CH3NH* dissociation into CH3* and NH* on the Al/Ir-terminated IrAl(110) surface / rev-vdW-DF2 (remark: a lower path, on which other bonds change too, may exist) / C-N distance in the transition state (breaking bond) 2.04 Å / magnitude of the transition state's imaginary frequency (rigid slab) 630 cm-1 / net Bader charge on the adsorbate in the transition state -1.00 e / zero-point correction to the forward barrier -0.14 eV
Co(CO)3(NO)/SiH3Cl thermal ALD of CoSi (Co(CO)3(NO) dosed first) on Co/Si-terminated CoSi(100), doses: 10 Pa for 2 s then 100 Pa for 10 s, with 5 s purges / a mean-field microkinetic model on rev-vdW-DF2 (worse than guessing on published processes) (remark: this model missed its lab check; growth from the precursor alone may be false; the model has no sink for the precursor's carbon, so any that stays limits growth; some by-products' volatility is assumed; saturation is unsure, as dense layers rebuild the surface; unlimited, CVD-like growth from an endless supply of gas, off the film's composition, with solid SiO2 favoured; the amount may depend on the film's assumed reach; the precursor alone deposits more if its residues can form a compound) / net Co growth per cycle (400 °C) 12 atoms/nm² / net Si growth per cycle (400 °C) 24 atoms/nm²
the gas-phase ion-pair formation e⁻ + CrCp2 → CrCp⁺ + Cp⁻ + e⁻ / B2GP-PLYP-D3(BJ)//ωB97X-D3(BJ) (remark: not checked against measurements) / thermochemical threshold energy at 0 K 8.43 eV
α-quartz silica, complex of a substitutional N impurity at the O site and the Cu interstitial, charge +1, spin 1/2, about C1 symmetry, nucleus: Si with 3 O at 1.60 to 1.64 Å and 1 N at 1.68 Å, 2.77 Å from the atom with the most spin, mean of 2 alike / HSE / net spin on the atom (in its Voronoi cell) 0.003 electrons / net s spin on the atom (in its PAW sphere) -0.001 electrons / net p spin on the atom (in its PAW sphere) -0.001 electrons / net d spin on the atom (in its PAW sphere) 0.002 electrons
(100) silicon with a 2×1 dimer reconstruction and every dimer atom singly F-terminated, etch step (*Si)2(*SiF)SiF + H2O(g) + H2O(g) → (*Si)2(*SiF)Si(OH) + HF(g) + H2O(g) (H2O replacing F, with a second H2O as the proton's relay), computational cell spanning 1.18 nm² in the surface plane / HSE06-D3(BJ)//r2SCAN+rVV10 with a ωB97M-V cluster correction (remark: not checked against measurements) / co-adsorption energy of both molecules before reaction (negative if bound) -1.06 eV / reaction energy (from the separated reactants to the separated products) 0.28 eV / reaction energy (from the separated reactants to the adsorbed products, before desorption) -0.77 eV / desorption energy of both gaseous products 1.05 eV
amorphous Si3N4 with surface densities of 4.3 NH2 and 4.3 NH per nm², (cyclopentadienyl)trimethoxohafnium adsorbed on a full inhibitor layer of acetic acid (bound by AcOH + NH2* → C2H3O2* + NH3; 4.3 per nm²), cell footprint 1.16 nm² / HSE06-D3(BJ)//r2SCAN+rVV10 (remark: not checked against measurements; one patch of a glass that a learned potential made; the slab has a lower form) / molecular adsorption energy (negative if bound) -0.71 eV
Br loss from SiBr2Cl2* to give SiBrCl2* and Br* on the Si-terminated (10-11) facet of hexagonal-phase MoSi2 / rev-vdW-DF2 (remark: not checked against measurements; the surface itself rearranges) / reaction energy (each species adsorbed separately) -0.97 eV
wz-AlN:Mg,V with 8.33% Mg and 4.17% V as percentages of all cation sites, fully relaxed, single Al42Mg4V2N48 SQS / HSE (remark: this method missed its lab check) / calculated band gap (counting any defect levels) 3.0 eV
bare Cu(111) slab, reaction [C5H7O2]* + HfCpCl3 → Cl* + [C5H7O2]Hf(C5H5)Cl2* (HfCpCl3 = trichloro(cyclopentadienyl)hafnium) at a full inhibitor layer of acetylacetone (enol) (bound by Hacac → C5H7O2* + ½ H2; 2.7 per nm²), cell footprint 1.48 nm² / r2SCAN+rVV10 (remark: not checked against measurements; from a constrained structure, not a true saddle; the top may be a constrained point on the way into the layer) / transition-state energy (relative to the separated reactants) -0.10 eV
gas-phase reaction HfCpCl3 + Si(OH)(OSiH3)3 → Hf(OSi(OSiH3)3)CpCl2 + HCl, second reactant: a molecular model of a lone silanol; surface modeled: silica / PW6B95-D3(BJ)//ωB97X-D3(BJ) (remark: not checked against measurements; the saddle lies below the separated products) / activation enthalpy at 298 K (from separated reactants, singlet path) -16.1 kJ/mol
bare Ru(0001) slab, reaction Ru(PhEt)(Et-chd) → Ru(PhEt)* + Et-chd* (Ru(PhEt)(Et-chd) = (1-ethyl-1,4-cyclohexadiene)(ethylbenzene)ruthenium) at a full inhibitor layer of butylphosphonic acid (bound by BuPO3H2 → PC4H10O3* + ½ H2; 5.7 per nm²), less one molecule per cell,, cell footprint 1.57 nm² / r2SCAN+rVV10 (remark: not checked against measurements; from a constrained structure, not a true saddle; the inhibitors move aside, over an unknown barrier; the reference layer relaxed to a lower form) / transition-state energy (relative to the separated reactants) 6.90 eV / activation barrier (from the adsorbed state) 7.68 eV / shift of the transition-state energy by the inhibitor (inhibited less uninhibited surface, each at its best site) 9.01 eV
4-atom copper nucleus on the surface of monolayer WS2, lowest-lying isomer found, unreacted with the support / r2SCAN+rVV10 (remark: this method missed its lab check; the program warned about an electronic state) / energy to detach one atom as an isolated adatom 1.49 eV
the gas-phase dissociative ionization e⁻ + AlH2Br → AlH2⁺ + Br + 2 e⁻ / r2SCAN-D4//ωB97X-D3(BJ) (remark: not checked against measurements) / thermochemical threshold energy at 0 K 11.67 eV
the gas-phase dissociation Bi(SiH3)2⁻ → Bi(SiH3) + SiH3⁻ / ωB97M-V//ωB97X-D3(BJ) (remark: not checked against measurements) / dissociation energy at 0 K 2.50 eV
gas-phase dissociative ionization e⁻ + Mn(MeCp)(CO)3 → Mn(CO)3 + MeCp⁺ + 2 e⁻ / ωB97M-V//ωB97X-D3(BJ) (remark: the double hybrid and the other functionals disagree; a ground state's spin is unsure) / thermochemical threshold energy at 0 K 12.64 eV
Al(NMe2)3 adsorbed on a free monolayer of MoS2, not dissociated, surface concentration 0.72E14 cm-2 / HSE06-D3//r2SCAN+rVV10 (remark: not checked against measurements; counts from the monomer, though the vapour can be largely dimers) / adsorption energy (negative if bound) -1.06 eV